DFT results

Ga3AlAs4 [P3m1], -1.5% uniaxial strain along [0001] by GGA-PBEsol → softest optical mode frequency at q = 0 (negative if unstable) 46.26 cm⁻¹
SnZr2HfSe8 [Cm, #8] by PBE+D3(BJ) → mean atomic volume 24.8 Å³ per atom